Computed values

Ru(acac)2(CO)2 adsorbed on Ru(10-15), acac: acetylacetonate / RPBE//rev-vdW-DF2 (remark: the same calculation in rev-vdW-DF2 missed its lab check; some starts fell apart, so it may be short-lived) / adsorbate binding energy (negative = attractive): -0.35 eV
adsorbed Si$_2$H$_6$ on Mo(110) with preadsorbed F at 7.1 atoms/nm², A = 1.12 nm² / optB88-vdW//rev-vdW-DF2 (remark: the same calculation in rev-vdW-DF2 missed its lab check on clean surfaces; the layer rearranges into a higher form than its reference, and a lower one may exist; an adsorbate has partly split; an adsorbed state may be short-lived; it may split as it lands) / adsorbate binding energy (negative = attractive): -3.13 eV